Simulation summary

carbon diselenide (CSe2) (P4_2/mnm), at 3 gigapascals | optB88-vdW | lowest Γ-point phonon frequency excluding acoustic modes (imaginary reported as negative) 52.69 cm-1
Mo2Ta3V2C7 (R3m) | SevenNet-l3i5 (machine-learned potential) | lowest Γ-point phonon frequency excluding acoustic modes (imaginary reported as negative) -41.63 cm-1
Hg2Cd5S7 (I-4m2) | DFT (LDA) | lowest Γ-point phonon frequency excluding acoustic modes (imaginary reported as negative) 18.28 cm-1
Sn2GeS6 (P-3m1) | rev-vdW-DF2 | lowest Γ-point phonon frequency excluding acoustic modes (imaginary reported as negative) 20.40 cm-1
Ga2LiPSe2 (I-4m2) | DFT-PBEsol | lowest Γ-point phonon frequency excluding acoustic modes (imaginary reported as negative) 65.08 cm-1 | strong-absorption onset (α = 10 μm⁻¹) 2.598 eV | optical reflectivity at a wavelength of 589 nm 27.89 % | refractive index at 589 nm 3.230 | extinction coefficient at 589 nm 0.155 | refractive index at 193 nm 1.925
CGe8Si3 (P3m1) | GFN1-xTB (tight binding) | lowest Γ-point phonon frequency excluding acoustic modes (imaginary reported as negative) -132.9 cm-1
IrBiTe (Pmn21) | MACE-MPA-0 (machine-learned potential) | lowest Γ-point phonon frequency excluding acoustic modes (imaginary reported as negative) 63.01 cm-1
SnMg6SiNF (F-43m) | DFT-PBEsol | lowest Γ-point phonon frequency excluding acoustic modes (imaginary reported as negative) -54.92 cm-1
Co3Ag6Sn2Bi (P3m1) | PET-OMat-S (machine-learned potential) | lowest Γ-point phonon frequency excluding acoustic modes (imaginary reported as negative) 28.73 cm-1
ordered SnS0.4Se0.2Te0.4 (I4mm) | PET-MAD-S 1.6 (machine-learned potential) | lowest Γ-point phonon frequency excluding acoustic modes (imaginary reported as negative) -117.6 cm-1
W3Si5C8 (P3m1) | SevenNet-l3i5 (machine-learned potential) | lowest Γ-point phonon frequency excluding acoustic modes (imaginary reported as negative) 37.36 cm-1
Al4Ga2InSc3Sb10 (C2) | PET-MAD-S 1.6 (machine-learned potential) | lowest Γ-point phonon frequency excluding acoustic modes (imaginary reported as negative) 30.20 cm-1